DFT results

Task: estimate the r²SCAN result for the (001) surface of Rb2CdO2 (Pbcn) (6.3 Å film).
Answer: average nearest-neighbor distance 2.411 Å, film thickness (nucleus to nucleus) 5.220 Å and shortest interatomic distance 2.155 Å

Q: What does HSE give for a neutral zinc vacancy in CuZnF5 (C2/c, no. 15) (28-atom cell, from the pure elements) (remark: not the ground state; doubtful: it includes the strain energy of another functional's geometry)?
A: The energy of formation is 10.47 eV.